r2SCAN predicts that a P_Te center (next to 2 Pt and 1 Sn) in SnPtS2Te2 (space group Imm2, #44) (on 1 of 8 sublattice sites) has a D(E) averaged from about 0.4 eV below to about 0.4 eV above EF of 0.186 states/eV per atom. PBEsol gives Mg3Y3CuSi2 (space group P-62m) a bulk modulus B of 75 GPa. r2SCAN predicts that a sheet of Cu2TeCl6 has an electron affinity of 4.4 eV. r2SCAN predicts that the (0 0 1) FeAlGe surface (space group P4/nmm, #129) (10.9 Å thick film) has a γ_surf of 1.5 J/m². PET-MAD-S 1.6 (machine-learned potential) predicts that the (11-20) GaAl3P3As surface (space group P3m1, #156) (5.8 Å thick film) has a γ_surf of 0.9 J/m². GW (G0W0@r2SCAN) predicts that wurtz-stannite MgCu2SiS4 has a calculated widest gap in the density of states around EF of 2.678 eV and a calculated ε(lowest unoccupied) − ε(highest occupied) of 2.678 eV. In experiments on MgCu2SiS4 (Pmn21), the band gap is 3.2 eV (orthorhombic). SevenNet-l3i5 (machine-learned potential) gives a neutral Hf vacancy (8-fold site) in Hf5Si4 (space group P-31m) (54-atom cell, Si-rich) a formation energy of 1.0 eV. HSE06 gives the (1 1 0) Bi2Pd surface (space group Fm-3m, #225) (14.3 Å thick film) (remark: doubtful: it includes the strain energy of another functional's geometry) a γ_surf of 0.6 J/m². vdW-DF2 predicts that a (010) film of Ag3MnF7 (thickness ≈ 11 Å, indices referred to the ordered cell, Cu substituted for the outermost Ag) has a largest atomic spin magnetic moment of 3.032 Bohr magnetons. PET-OMat-S (machine-learned potential) gives a Pb_Na center in CsRbNa2Se2 (space group P4mm, #99) (on 1 of 8 sublattice sites) a substitutional energy of 2.1 eV. r2SCAN predicts that a V_In^× center (next to 1 S and 3 Te) in In2Ga2STe5 (space group Cm, #8) (30-atom cell, chemical potentials of the pure elements) has a formation energy of 1.9 eV. HSE06 gives Zr4NiGe (space group I422, #97) a D(E) averaged from about 0.4 eV below to about 0.4 eV above EF of 0.835 states/eV per atom. MS-PBEl predicts that Hf2ZrAlN (space group Cmc21) has a formation enthalpy of -1.0 eV per atom. r2SCAN predicts that a V_Sr^× center in SrRh4P3 (space group P4/mmm, #123) (periodic cell with 32 atoms) has a D(E) averaged from about 0.4 eV below to about 0.4 eV above EF of 0.359 states/eV per atom. r2SCAN+rVV10 predicts that the (1 0 0) SrCrMn2F8 surface (space group Cmmm, #65) (10.5 Å thick film) (remark: not the ground state) has a γ_surf of 0.5 J/m². PBEsol predicts that the (0 1 0) FrZnI3 surface (space group Cmc21, #36) (22.1 Å thick film) has an ionization potential of 5.9 eV. PET-OMAD-S (machine-learned potential) gives Y3Ag2Al (space group C2/m, #12) a bulk modulus B of 67 GPa. HSE06 gives Ta substituting for Zr in ZrNbW4 (space group F-43m) (1 in 4) a substitutional energy of 0.6 eV. rVV10 gives a sheet of YHSe2 (space group P21/m, #11) (2 monolayers) an electron affinity of 4.4 eV. M05-2X gives a Re_In center in InN (on 1 of 24 sublattice sites) (remark: doubtful) a total spin magnetic moment of the cell of 2 Bohr magnetons. PBEsol gives the (1 0 0) BaLa2O2 surface (space group I4/mmm, #139) (8.3 Å thick film) a calculated bandgap of 0.0 eV. PET-OMAD-S (machine-learned potential) predicts that the (11-20) surface of Hf4GaAsN2 (space group P-6m2) (6.6 Å film) has a γ_surf of 1.8 J/m². GFN1-xTB (tight binding) gives InGa2BP4 (space group Pm, #6) a S-wave velocity of the polycrystalline material of 3.107 km/s and a Debye characteristic temperature from elastic data of 378.1 K. r2SCAN+SOC gives the (0 0 1) SrMg2Rh surface (space group Cmcm, #63) (8.0 Å thick film) a D(E) averaged from about 0.2 eV below to about 0.2 eV above EF of 0.540 states/eV per atom. PBEsol predicts that MnFe3Pt2Al6 (space group I4mm, #107) has a D(E) averaged from about 0.4 eV below to about 0.4 eV above EF of 0.673 states/eV per atom, a spin polarization near the Fermi level of -40.85 %, a largest atomic spin magnetic moment of 1.624 Bohr magnetons and a mixing enthalpy with respect to P4/mmm Fe2PtAl3 and P4/mmm Mn2PtAl3 of 5.330 meV per atom. PBEsol predicts that AgTlS2 (space group I-42d) has an elastic stiffness coefficient c44 of 21.54 GPa, a Poisson's ratio (Voigt–Reuss–Hill average) of 0.384, a speed of sound (longitudinal, polycrystalline) of 3.502 km/s, a S-wave velocity of the polycrystalline material of 1.518 km/s and a Debye characteristic temperature from elastic data of 174.8 K. SG4 gives a P_S center (site 2 of 4) in Mo3SnS4Se4 (space group P3m1, #156) (on 1 of 12 sublattice sites) (remark: doubtful: it includes the strain energy of another functional's geometry) a substitutional energy of 1.4 eV. r2SCAN gives the (1 1 0) MoNiAu2 surface (space group P4mm, #99) (7.8 Å thick film) an E_vac − EF of 4.8 eV. HSE03 predicts that HgZn2Se3 (space group Cc, #9) has a calculated minimum direct band gap of 1.202 eV. r2SCAN+D3(BJ) predicts that PbMn2Br6 (space group C2/m) has an average layer-to-layer distance of 6.338 Å. PBEsol predicts that the (1 0 0) Fe4Pt4Ni surface (space group I4/mmm, #139) (8.1 Å thick film) has an E_vac − EF of 4.9 eV. r2SCAN+rVV10 predicts that RuAg2O2F4 (space group C2/m, #12) has an average volume per atom of 14 Å³/atom.